Computed values

HSE06-D3(BJ)//r2SCAN+rVV10 predicts that the reaction O-H* + TaF5 → O-TaF4* + HF (first ligand exchange) on hydroxylated α-Al2O3 (0001) with a bridging OH density of 15.3 nm⁻² (computational cell spanning 1.37 nm^2) has a calculated gap of the thin slab with its surface states (before the step) of 5.65 eV, a highest occupied level of the slab (before the step, relative to vacuum) of -6.33 eV, a lowest unoccupied level of the slab (before the step, relative to vacuum) of -0.68 eV, a calculated gap of the thin slab with its surface states (at the transition state) of 5.77 eV, a calculated gap of the thin slab with its surface states (after the step, with any gaseous product gone) of 6.23 eV and a highest occupied level of the slab (after the step, with any gaseous product gone, relative to vacuum) of -7.68 eV.

HSE06-D3(BJ)//r2SCAN+rVV10 gives the reaction Si-H* + Ti(C5Me5)(OMe)3 → Si-Ti(C5Me5)(OMe)2* + MeOH (ligand exchange on a hydrogen-ended surface) on Si(100)-(2×1), with one H on each dimer atom (1.18 nm² cell) (remark: its k-points omit Γ, so the gap may be too wide) a calculated gap of the thin slab with its surface states (before the step) of 2.12 eV, a highest occupied level of the slab (before the step, relative to vacuum) of -5.50 eV, a lowest unoccupied level of the slab (before the step, relative to vacuum) of -3.38 eV, a calculated gap of the thin slab with its surface states (after the step, with any gaseous product gone) of 2.11 eV, a highest occupied level of the slab (after the step, with any gaseous product gone, relative to vacuum) of -4.25 eV and a lowest unoccupied level of the slab (after the step, with any gaseous product gone, relative to vacuum) of -2.14 eV.

HSE06-D3(BJ)//r2SCAN+rVV10 predicts that the reaction N-H* + SiHMe3 → N-SiMe3* + H2 (first ligand exchange) on β-Si3N4(0001) with 6.0 NH2 and 6.0 NH per nm² (1.50 nm² cell) has a calculated gap of the thin slab with its surface states (before the step) of 4.14 eV, a highest occupied level of the slab (before the step, relative to vacuum) of -4.87 eV, a lowest unoccupied level of the slab (before the step, relative to vacuum) of -0.73 eV, a calculated gap of the thin slab with its surface states (at the transition state) of 4.17 eV, a calculated gap of the thin slab with its surface states (after the step, with any gaseous product gone) of 4.24 eV and a highest occupied level of the slab (after the step, with any gaseous product gone, relative to vacuum) of -5.05 eV.

r2SCAN+rVV10 predicts that the etch step (*Ge)(*Si)(*SiH)GeF + HF(g) → (*Si)(*SiH)GeF2 + *GeH (HF breaking the Ge-Ge back bond) on Si0.5Ge0.5(100)-(2×1):H (one H per dimer atom) (initial d(Ge–F) = 1.77 Å, d(Ge–Si) = 2.40 and 2.47 Å, d(Ge–Ge) = 2.44 Å at the reacting Ge, cleaved bond 2.44 Å, cell area 1.22 nm²) (remark: its k-points omit Γ, so the gap may be too wide; one random arrangement of the alloy) has a calculated gap of the thin slab with its surface states (before the step) of 1.65 eV, a calculated gap of the thin slab with its surface states (at the transition state) of 1.52 eV and a calculated gap of the thin slab with its surface states (with the products adsorbed) of 1.76 eV.